Computed values

orthorhombic Y-Ag compound Y<sub>2</sub>Ag (Cmcm); r²SCAN; shortest Y–Ag distance 3.04 Å
tetragonal barium rhodium germanide BaRhGe<sub>3</sub> (I4mm); r²SCAN; shortest Rh–Ge distance 2.50 Å; shortest Ba–Ge distance 3.35 Å
tetragonal Mg-Ti-Al compound Mg<sub>2</sub>TiAl<sub>5</sub> (I4/mmm); r²SCAN; smallest aluminum–aluminum separation d<sub>min</sub> 2.80 Å; smallest magnesium–magnesium separation d<sub>min</sub> 2.80 Å; shortest Ti–Al distance 2.80 Å
Y4PtSe2S (P2/m); r²SCAN; shortest Y–Pt distance 2.77 Å; shortest Y–S distance 2.81 Å; shortest Y–Se distance 2.92 Å
RhPtGe4 (C2/c); r²SCAN; shortest Rh–Ge distance 2.45 Å; shortest Pt–Ge distance 2.51 Å
orthorhombic FrO<sub>6</sub>SbTe (Imma); r²SCAN; shortest Te–O distance 1.91 Å; shortest Sb–O distance 1.95 Å; shortest Fr–O distance 3.11 Å
rhombohedral mercury plutonium iodide HgPuI<sub>2</sub> (R3m); r2SCAN+rVV10; shortest Pu–I distance 3.15 Å; shortest Hg–I distance 3.84 Å
rhombohedral barium manganese iridium oxide Ba<sub>2</sub>MnIr<sub>3</sub>O<sub>12</sub> (R-3m); r²SCAN; shortest Mn–O distance 1.85 Å; shortest Ir–O distance 1.89 Å; shortest Ba–O distance 2.83 Å
cubic Y-Ru compound YRu<sub>2</sub> (Fd-3m); r²SCAN; smallest ruthenium–ruthenium separation d<sub>min</sub> 2.66 Å; shortest Y–Ru distance 3.11 Å
Nb4Al2CN (P-3m1); r²SCAN; shortest Nb–C distance 2.17 Å; shortest Nb–N distance 2.21 Å; shortest Nb–Al distance 2.84 Å
trigonal bismuth iron oxide Bi<sub>2</sub>FeO<sub>6</sub> (P321); r2SCAN+U; shortest Fe–O distance 1.99 Å; shortest Bi–O distance 2.10 Å
Mg2CdBr6 (P-31m); r2SCAN+rVV10; shortest Mg–Br distance 2.68 Å; shortest Cd–Br distance 2.77 Å
orthorhombic cesium rubidium gold oxide CsRb<sub>2</sub>AuO<sub>2</sub> (Pnma); r2SCAN+rVV10; shortest Au–O distance 2.00 Å; shortest Cs–O distance 2.74 Å; shortest Rb–O distance 2.82 Å
rhombohedral yttrium palladium telluride Y<sub>2</sub>PdTe (R3m); r2SCAN+rVV10; shortest Y–Pd distance 2.83 Å; shortest Y–Te distance 3.18 Å
Pd3Pt2Bi2 (C2/m); r²SCAN; smallest platinum–platinum separation d<sub>min</sub> 2.67 Å; shortest Pd–Pt distance 2.70 Å; shortest Pd–Bi distance 2.75 Å; smallest palladium–palladium separation d<sub>min</sub> 2.80 Å
LiPtCd2 (Fm-3m); r²SCAN; shortest Li–Cd distance 2.81 Å; shortest Pt–Cd distance 2.81 Å
monoclinic Br<sub>4</sub>Cl<sub>2</sub>PuRb<sub>2</sub> (C2/m); r2SCAN+rVV10; shortest Pu–Cl distance 2.57 Å; shortest Pu–Br distance 2.76 Å; shortest Rb–Cl distance 3.32 Å
Ca2Co (Pnma); r2SCAN+rVV10; smallest cobalt–cobalt separation d<sub>min</sub> 2.24 Å; shortest Ca–Co distance 2.89 Å
orthorhombic titanium niobium boride Ti<sub>3</sub>Nb<sub>2</sub>B<sub>6</sub> (Cmmm); r²SCAN; smallest boron–boron separation d<sub>min</sub> 1.75 Å; shortest Nb–B distance 2.37 Å; shortest Ti–B distance 2.37 Å
monoclinic Nb-Ru-Pt compound Nb<sub>6</sub>Ru<sub>5</sub>Pt (C2/m); r²SCAN; shortest Nb–Ru distance 2.66 Å; shortest Nb–Pt distance 2.76 Å
triclinic Cl<sub>2</sub>I (P1); r2SCAN+rVV10; shortest I–Cl distance 2.40 Å
Pb2NiNpO8 (Cmmm); r2SCAN+U; shortest Np–O distance 2.02 Å; shortest Ni–O distance 2.08 Å; shortest Pb–O distance 2.12 Å
hexagonal titanium zinc indium carbide Ti<sub>4</sub>ZnInC<sub>2</sub> (P-6m2); r²SCAN; shortest Ti–C distance 2.11 Å; shortest Ti–Zn distance 2.87 Å; shortest Ti–In distance 3.02 Å
RhCuSn4 (I4/mcm); r²SCAN; shortest Rh–Cu distance 2.80 Å; shortest Rh–Sn distance 2.81 Å
La2Rh9B6 (P6/mmm); r²SCAN; shortest Rh–B distance 2.14 Å; shortest La–Rh distance 3.01 Å
rhombohedral Y-Cu-Zn compound YCuZn<sub>6</sub> (R-3m); r²SCAN; shortest Cu–Zn distance 2.45 Å; smallest zinc–zinc separation d<sub>min</sub> 2.47 Å; shortest Y–Zn distance 2.99 Å
triclinic C<sub>8</sub>H<sub>22</sub>N<sub>8</sub>NiO<sub>10</sub> (P-1); r2SCAN+rVV10; shortest O–H distance 0.99 Å; shortest N–H distance 1.01 Å; shortest C–H distance 1.09 Å; shortest C–O distance 1.26 Å; shortest C–N distance 1.32 Å; shortest Ni–O distance 2.01 Å
tetragonal lanthanum iron germanide LaFeGe<sub>3</sub> (I4mm); r²SCAN; shortest Fe–Ge distance 2.31 Å; shortest La–Ge distance 3.18 Å
orthorhombic rubidium phosphide Rb<sub>3</sub>P<sub>11</sub> (Pbcn); r2SCAN+rVV10; smallest phosphorus–phosphorus separation d<sub>min</sub> 2.16 Å; shortest Rb–P distance 3.40 Å
rhombohedral Sc-Ir-Ag compound Sc<sub>4</sub>Ir<sub>3</sub>Ag (R-3m); r²SCAN; shortest Sc–Ir distance 2.76 Å; shortest Sc–Ag distance 2.84 Å
La2N (R-3m); r2SCAN+rVV10; shortest La–N distance 2.57 Å
orthorhombic Sc-Ru-Bi compound Sc<sub>8</sub>RuBi<sub>2</sub> (Immm); r²SCAN; shortest Sc–Ru distance 2.52 Å; smallest scandium–scandium separation d<sub>min</sub> 3.11 Å; shortest Sc–Bi distance 3.16 Å